Calculated properties

Q: What does r²SCAN give for Ga at the Σ11 (332)[11̄0] STGB in bcc Mo (solute swapped for a Mo atom 2.5 Å from the plane of the boundary, one per 0.93 nm² of boundary area) (remark: this method missed its lab check)?
A: The segregation energy from a substitutional site in bulk Mo (negative if bound) is -0.20 eV.